{"compound": "MoF5(g) + 13/4 SiH3N(CH3)2(g) → MoSi2(s) + 5/4 SiF4(g) + 13/4 HN(CH3)2(g) + 13/4 H2(g)", "method": "optB88-vdW//rev-vdW-DF2", "remark": "this method missed its lab check, putting depositions too far uphill", "ZPE-uncorrected reaction energy (electronic energies only) [eV]": -6.06, "reaction free energy at 200 °C with each gas at 1 bar [eV]": -7.43, "reaction free energy at 300 °C with each gas at 1 bar [eV]": -7.73, "reaction free energy at 400 °C with each gas at 1 bar [eV]": -8.04}
{"compound": "amorphous In-Ga oxide (In:Ga = 1:5)", "system": "O atom (bonded to 3 Ga; 2.82 Å from the defect) at an O vacancy with one H 2.2 Å away (charge -1; as H on metal; the missing O was bonded to 3 Ga; the metals nearest to the vacant site are Ga at 1.5 Å, Ga at 1.6 Å, Ga at 2.2 Å, In at 3.2 Å and Ga at 3.4 Å)", "method": "r2SCAN meta-GGA", "remark": "not checked against measurements; a learned potential made the glass; metals trap two of the electrons, and in HSE06 such forms are almost never as stable as charge +1; without the cell's charged background, about 0.2 eV higher per unit of positive charge; with the core hole its sign may differ", "initial-state chemical shift of the O 1s binding energy from its mean in the defect-free film [eV]": 0.02, "initial-state ΔBE(O 1s) vs. the same atom without the defect [eV]": -0.12}
{"compound": "Cu", "space_group": "Fm-3m", "system": "W-W pair (W on Cu's site), 108-site supercell, 2.48 Å apart, on lattice sites 2.53 Å apart, sharing 4 host neighbours", "method": "RPBE on rescaled r2SCAN geometries", "remark": "the same calculation in r2SCAN missed its lab check on indium's pairs in Cu and Ag; the interaction reaches far, so further shells and periodic images may matter", "binding energy of the complex (positive if association is favoured) [eV]": 1.092}
{"compound": "amorphous Ga-Zn mixed oxide with a molar Ga-to-Zn ratio of 2:1", "system": "O atom (bonded to 2 Ga and 1 Zn; 2.61 Å from the defect) at interstitial H (charge -1; as H on metal; nearest metals Ga at 1.6 Å, Zn at 2.1 Å, Ga at 2.3 Å, Ga at 2.9 Å and Ga at 3.1 Å)", "method": "HSE06 on r2SCAN geometries", "remark": "such values missed their lab check; a learned potential made the glass; usually not the lowest form at this charge; includes a lasting rearrangement of the glass", "¹⁷O quadrupolar coupling constant C_Q [MHz]": 3.05}
{"compound": "model 2 of an amorphous SiO2 film on amorphous InGaZnO4", "system": "O atom (bonded to 2 Ga at 1.84 to 1.86 Å and 1 Zn at 2.06 Å; 2.6 Å from the defect's centre; 3.3 Å into the amorphous InGaZnO4 from the interface) at an O vacancy with 2 N in place of 2 O beside it (charge +5; spin moment 1 μB; 4.0 Å into the amorphous InGaZnO4 from the interface) in a stack", "method": "r2SCAN ΔSCF on HSE06 geometries", "remark": "atoms' shifts narrowly missed their lab check; one small model of the interface; the mean of any spin-split line; includes a wider rearrangement of the stack; an unsure alignment; atoms move off their sites; the defect has rebonded away from its first site", "O 1s CLS vs. the same atom with the defect absent [eV]": 1.75}
{"compound": "cubic ordered Ga0.875Al0.125As", "space_group": "F-43m", "system": "Ta atom occupying an Al lattice site, chemically ordered alloy", "method": "r2SCAN with HSE06 band edges", "remark": "a charge may not be stable; a further charge may be stable", "maximum stable charge state [e]": 2}
{"compound": "HfZrO4", "space_group": "Pc", "system": "La on Zr's site next to a vacancy of O, on the O site with 1 Hf + 2 Zr neighbours at a mean 2.11 Å, net spin 1 μB at charge +2 and 0 μB at charge +1", "method": "DD-r2SCAN", "remark": "such barriers missed their lab check, and real ones can be far lower", "ΔE_b for electron capture, q = +2 (classical, from potential energy curves along the configuration coordinate) [eV]": 2.40}
{"compound": "cubic Y2O3", "space_group": "Ia-3", "system": "defect pair of a Ge atom occupying an Y lattice site and an Al atom occupying an Y lattice site, charge 0, spin 1/2, on the Y site with 6 O at a mean 2.28 Å and the Y site with 6 O at a mean 2.28 Å, about C1 symmetry, nucleus: Ge with 3 O at 1.82 to 1.89 Å, part of the defect and with the most spin", "method": "r2SCAN on HSE06 geometries", "remark": "this charge is never the stable one; the isotropic part lacks core polarization", "isotropic ⁷³Ge hyperfine constant [MHz]": -784, "uniaxial part (A∥ − A_iso)/2 of the Ge-73 hyperfine tensor [MHz]": -16.3}
{"compound": "adsorbed AlH(CH3) on Al-terminated Al3Ta(110) carrying 5.7 pre-adsorbed I per nm²", "system": "simulation cell of 1.4 nm² in the surface plane", "method": "rev-vdW-DF2", "remark": "the layer rearranges into a higher form than its reference, and a lower one may exist; an adsorbed state may be short-lived", "aluminum–hydrogen bond length in the adsorbate [Å]": 1.89}
{"compound": "bare Ir(111)", "system": "C atom (bonded to 2 H, N and C; one of 6 alike) of intact adsorbed Ta(NtBu)(NEt2)3, coverage 0.63 per nm²", "method": "r2SCAN ΔSCF on r2SCAN+rVV10 geometries", "remark": "its lab check passed, but had no case like this", "C 1s binding energy (referenced to the Fermi level, calibrated to one measured line) [eV]": 284.86}
{"compound": "clean Si(001)-2×1", "system": "band of the scissor of SnH2 bonded to Ge (one mode per cell) at the reacting site after the step SnH4(g) → SnH3* + H* (at neighbouring atoms of two dimers in one row (bare Si and bare Ge)), 2.4 nm² cell", "method": "GGA-PBEsol", "remark": "not checked against measurements; the product may have lower forms", "IR band intensity per simulation cell (electric field along the surface normal) [km/mol]": 55}
{"compound": "surface reaction SiH2Br2_ads → SiH2Br_ads + Br_ads on C54-type TiSi2(131) terminated by both Si and Ti atoms (axis convention a < b < c)", "method": "rev-vdW-DF2", "remark": "this method missed its lab check; an adsorbate has partly split; it probably has a faster way to split", "activation energy from the adsorbed reactant [eV]": 0.09}
{"compound": "cobalt on the Al sublattice at the Σ5 (310)[001] symmetric tilt grain boundary in L1₂-ordered Al3Sc", "system": "solute coverage 0.95 atoms/nm²", "method": "GGA-PBEsol", "remark": "not checked against measurements", "ΔE_seg, most stable site, referenced to the like site in bulk Al3Sc (negative for binding) [eV]": -1.43}
{"compound": "pristine (10-10) surface of wurtzite ZnO", "system": "ordered monolayer of the carboxylic acid C7H6O2 (R-COOH → RCOO* + H*, R = phenyl, H* on a surface anion), grafting density 2.39 molecules/nm², 2 per simulation cell", "method": "r2SCAN+rVV10 on rev-vdW-DF2 geometries", "remark": "this kind of calculation missed its lab check; such changes were mostly too negative", "ΔΦ (vacuum level shift, no band bending) [eV]": -0.77}
{"compound": "siloxane-terminated α-quartz SiO2(0001), bare", "system": "etch step (*O)2SiF2 + HF(g) + H2O(g) → (*O)SiF3 + *OH + H2O(g) (HF breaking the Si-O back bond, with H2O as the proton's relay; once the site has reacted with 2 HF), periodic slab with a lateral area of 1.44 nm²", "method": "r2SCAN+rVV10", "change in outward dipole moment per cell from the initial surface to the transition state [e Å]": 0.00, "outward dipole difference per cell, μ_final − μ_initial, between the surfaces after and before the step, with any gaseous product desorbed [e Å]": 0.10}
{"compound": "free-standing (01-11) La2O3 slab (hexagonal, P-3m1) comprising 6 cation layers", "system": "Miller indices referred to a 3.9 × 3.9 × 6.1 Å cell, 2×1 surface cell, 8 H2O adsorbed per 55 Å² cell on each surface", "method": "LDA on r2SCAN+rVV10 geometries", "remark": "not checked against measurements; some molecules are loosely bound and turn easily; sensitive to the arrangement of H", "absolute difference in E_vac between the top and bottom surfaces [eV]": 0.00}
{"compound": "amorphous oxide with a metal composition of In:Ga:Zn = 3:2:1", "system": "O atom (bonded to 2 In and 1 Ga; 3.97 Å from the defect) at an O vacancy (charge +2; the missing O was bonded to 1 In, 1 Ga and 1 Zn; nearest metals In at 2.2 Å, Ga at 2.5 Å, Zn at 2.7 Å, Zn at 2.7 Å and In at 3.5 Å)", "method": "HSE06 on r2SCAN geometries", "remark": "such values missed their lab check; a learned potential made the glass", "¹⁷O quadrupolar coupling constant C_Q [MHz]": 4.04}
{"compound": "GaN(0001) covered with ¾ Cl per top-layer Ga", "system": "one impact of a neutral 50 eV Ar atom, 0° incidence, targeted 0.1 Å from the highest atom, which is Cl, passing 0.13 Å from Cl 2.1 Å over the top and 0.40 Å from Ga level with the top, 0 K slab", "method": "r2SCAN molecular dynamics", "remark": "not checked against measurements; one trajectory, not a mean", "count of broken slab bonds among the remaining atoms after relaxation": 6, "number of bonds formed in the slab between the remaining atoms after relaxation": 3}
{"compound": "amorphous Ga-Zn mixed oxide with a molar Ga-to-Zn ratio of 1:2", "system": "O atom (bonded to 2 Ga and 2 Zn at 1.92 to 2.07 Å), quenched sample no. 7, free of defects", "method": "LAK on r2SCAN geometries", "remark": "such values missed their lab check; a learned potential made the glass", "¹⁷O quadrupolar coupling constant C_Q [MHz]": -2.57}
{"compound": "AlOF in the amorphous phase", "system": "ligand transfer F* + HCOOH → HCOO* + HF, which hands HCOO to a top Al atom (originally bonded to 4 F and 2 O), lateral cell area of 1.39 nm²", "method": "ωB97M-V//r2SCAN+rVV10", "remark": "not checked against measurements; one site of one small amorphous model; other bonds change too; the product has a lower form; the starting site has a lower form", "overall reaction energy, separated reactants to separated products [eV]": 1.35, "product desorption energy [eV]": 1.62}
{"compound": "diffusion of the W vacancy along the (112)[1-10] symmetric tilt grain boundary in C11b WSi2", "method": "RPBE", "remark": "not checked against measurements", "ΔE_m ([1-10]) [eV]": 3.51}
{"compound": "bare Rh(111) slab", "system": "intact adsorbed tBuOH, at a coverage of 1.01/nm²", "method": "r2SCAN on r2SCAN+rVV10 geometries", "work function after adsorption [eV]": 3.96}
{"compound": "aqueous-phase reaction of NH2O⁻ with the hydrogen-terminated Si10 cage that cleaves the SiF-Si bond at a corner representing the (111) surface", "system": "3 additional explicit water molecules, 1 M etchant, associative pathway, not the lowest path found", "method": "ωB97M-V/C-PCM//B3LYP-D4", "remark": "this method missed its lab check; rough, as a constrained structure stands in for a saddle", "free energy of activation ΔG_act (25 °C, max. rise from reactants or any prior minimum) [kJ/mol]": 53.7}
{"compound": "wurtzite-type Al0.75Sc0.25N containing 2.08 at.% substitutional arsenic on an anion basis", "system": "σ = 0, Al36Sc12N47As SQS (one configuration), homogeneous P reversal, wurtzite → h-BN-like → inverted wurtzite", "method": "GGA-PBEsol", "remark": "not checked against measurements", "activation barrier for ferroelectric switching [meV per formula unit]": 126.4, "energy of the polarization-reversed state with respect to the starting state, for a fixed dopant arrangement [meV per formula unit]": 14.8, "P_sp (half the switching charge along c) [μC/cm2]": 111.9}
{"compound": "gaseous In(Me-amd)", "system": "name: (N,N'-dimethylacetamidinato)indium", "method": "binary-encounter-Bethe (BEB) theory on G0W0 levels//ωB97X-D3(BJ)", "remark": "not checked against measurements", "⟨σ_ion v⟩ for Maxwellian electrons at kT_e = 2 eV [m³/s]": 1.2e-15, "⟨σ_ion v⟩ for Maxwellian electrons at kT_e = 3 eV [m³/s]": 7e-15, "⟨σ_ion v⟩ for Maxwellian electrons at kT_e = 5 eV [m³/s]": 3.5e-14, "⟨σ_ion v⟩ for Maxwellian electrons at kT_e = 10 eV [m³/s]": 1.6e-13}
{"compound": "4H-SiC", "space_group": "P63mc", "system": "S on C's site next to interstitial N, 4H polytype, charge 0, spin 1/2, on the hexagonal site of C, about C1 symmetry, nucleus: C with 4 Si at 1.86 to 1.90 Å, 1.86 Å from the atom with the most spin", "method": "PBEsol on HSE06 geometries", "remark": "this charge is never the stable one", "site spin magnetisation (Voronoi-cell integration) [electrons]": 0.027}
{"compound": "gas-phase ligand-exchange reaction WOF4 + SiH2Cl2 → WH(O)F3 + SiHCl2F", "method": "transition-state theory with Eckart tunneling on CCSD(T)//ωB97X-D3(BJ) (ωB97X-V for some structures)", "remark": "not checked against measurements; its basis overbinds saddles with such heavy atoms, so the barrier is probably too low", "log10 rate constant (cm3 molecule-1 s-1, 100 °C, high-P limit)": -25.4, "log10 rate constant (cm3 molecule-1 s-1, 200 °C, high-P limit)": -23.1, "log10 rate constant (cm3 molecule-1 s-1, 300 °C, high-P limit)": -21.7, "log10 rate constant (cm3 molecule-1 s-1, 400 °C, high-P limit)": -20.6}
{"compound": "bare Ta(110) slab", "system": "surface Ta atom (bonded to 2 H and 10 Ta, and to Si of the adsorbate; 0.2 Å above the adsorbate-free surface's top heavy atom) beside the adsorbed product of the step SiH4 → SiH3* + H*, at a coverage of 0.81/nm²", "method": "RPBE ΔSCF on r2SCAN+rVV10 geometries", "remark": "its lab check passed, but had no case like this; the product may have lower forms", "Ta 4f7/2 binding energy (referenced to the Fermi level, calibrated to one measured line) [eV]": 22.13, "XPS chemical shift of Ta 4f7/2 from the substrate component [eV]": 0.56}
{"compound": "cubic TiC", "space_group": "Fm-3m", "system": "migration of the Re interstitial", "method": "RPBE on r2SCAN geometries", "remark": "not checked against measurements", "migration energy for three-dimensional diffusion [eV]": 1.06, "transition-state solution energy of Re, highest saddle, vs. elemental bulk Re [eV]": 9.64, "energy of the true interstitial relative to the lowest-energy configuration, in which it occupies a host site [eV]": 0.36, "direct interstitial hopping barrier (no intermediate substitutional configuration) [eV]": 1.37}
{"compound": "a-InGaZnO4 (cooling rate 270 K/ps)", "system": "O atom (bonded to 3 In; 3.74 Å from the defect) at an O vacancy with one H 3.6 Å away (charge -1; as H on metal; the missing O was bonded to 2 In and 1 Ga; the metals nearest to the vacant site are Zn at 1.5 Å, In at 1.9 Å, Zn at 2.1 Å, Zn at 2.6 Å and Ga at 3.0 Å)", "method": "LAK on r2SCAN geometries", "remark": "such values missed their lab check; a learned potential made the glass; metals trap two of the electrons, and in HSE06 such forms are almost never as stable as charge +1; includes a lasting rearrangement of the glass", "¹⁷O quadrupolar coupling constant C_Q [MHz]": 4.58}
{"compound": "hydroxylated α-Al2O3(0001), with 15.3 bridging OH per nm²", "system": "band of the C-O stretch of CO bonded to Ru (the lower in wavenumber of 2 such; one mode per cell) at the reacting site after the step Ru(chd)(CO)3 → Ru(chd)(CO)2* + CO (chd = 1,3-cyclohexadiene), 1.4 nm² cell", "method": "r2SCAN+rVV10", "remark": "such values missed their lab check in r2SCAN+rVV10; the product may have lower forms", "harmonic frequency [cm-1]": 1966, "harmonic frequency with H replaced by D [cm-1]": 1965}
{"compound": "1T-SnS2 monolayer, free-standing, with adjacent upper-face and lower-face S vacancies at minimum separation and one Cd atom", "method": "HSE06+rVV10 on r2SCAN+rVV10 geometries", "remark": "not checked against measurements", "through-plane migration barrier across the sheet from the landing site [eV]": 0.61}